DFT results

| Compound | Space group | System | Functional | Calculated band gap Eg [eV] | experimental value |
|---|---|---|---|---|---|
| Mo2 Nb3 Si2 V1 | Pmm2 | - | r²SCAN | 0.0 | - |
| O12 Se4 Te1 Ti1 | P1̄ | - | mBEEF | 2.2 | - |
| SrAg2Bi2 | P4/nmm | (100) surface, 7.1 Å film | r²SCAN | 0.0 | - |
| Al1 Cu1 Pd1 Zn1 | F4̄3m | (1 1 0) face, 10.6 Å thick layer | r2SCAN+SOC | 0.0 | - |
| TaPd3 | Pmmn | (001) surface, 14.5 Å film | HSE06 | 0.0 | - |
| Ba3 Nb2 O9 Sr1 | P3̄m1 | - | HSE06@PBE | 4.9 | - |
| Ge1 Nb5 | Cmmm | - | OFR2 | 0.0 | - |
| K2CdSnS4 | I-4 | (100) surface, 10.9 Å film | HISS | 3.4 | bulk K2CdSnS4 (monoclinic): band gap = 2.2 eV |
| Cd1 Ge1 N2 | I4̄2d | (1 1 0) face, 5.2 Å thick layer | PBEsol+D3(BJ) | 1.1 | - |
| Co2 In4 Sc5 | Pbam | (1 0 0) face, 11.2 Å thick layer | HSE06 | 0.0 | - |
| Ag5 Cu1 | Cm | (0 1 0) face, 7.1 Å thick layer | HSE06 | 0.0 | - |
| Mg2 Pd1 Sc1 | F4̄3m | - | LDA | 0.0 | - |
| Co2 Ge1 Ru1 Si2 | P4mm | (1 1 0) face, 8.1 Å thick layer | HSE06 | 0.0 | - |
| Ca1 Ga1 Rh1 Y1 | Amm2 | - | HSE12s | 0.0 | - |
| Hg1 Mn1 Se2 | R3̄m | - | HSE06 | 0.0 | - |
| Ba3 Cl2 Si1 | Immm | (1 0 0) face, 7.0 Å thick layer | HSE06 | 0.0 | - |